Simulation summary

Q: What does ωB97M-V/SMD//B3LYP-D4 with no outer waters give for aqueous [Mn(SO4)(OH)(H2O)4]⁻ (distorted octahedral, sextet, ligand bound by 1 sulfuryl O; ligand, in any protonation state: sulfate)?
A: The Wiberg bond order from Mn to the ligand's sulfuryl O is 0.20, the Wiberg bond order from Mn to hydroxide is 0.29, the lowest Wiberg bond order from Mn to water is 0.08 and the highest Wiberg bond order from Mn to water is 0.14.